Calculated properties

compound  case  functional  remark  vacuum-level shift upon adsorption (vs. the adsorbate-free surface) [eV]
(2×1)-reconstructed Si(100) surface with one Si–OH and one Si–H per dimer, all Si–OH on the same side of the row  intact adsorbed NbCl5, adsorbed at an areal density of 0.85/nm²  r2SCAN on r2SCAN+rVV10 geometries  the surface is metastable, as it has a lower form  0.67